r2SCAN+rVV10 gives Y3Ni4B4C3 in I4/mmm a mass density of 6.05 g/cm3, a formation energy with respect to competing phases of 1 meV per atom, a cohesive energy (E_coh) of 6.38 eV/atom and a density of states at the Fermi level of 0.28 per eV per atom.